* NaInI2O6 (Pc, No. 7): PBEsol (remark: doubtful: the cell's symmetry or starting geometry may have kept it from a lower structure) electron effective mass m* 1.13 m_0
* ordered Sn0.5Si0.5O2 (Pc, No. 7), +4.5% biaxial strain parallel to (001): r2SCAN electron effective mass m* 0.59 m_0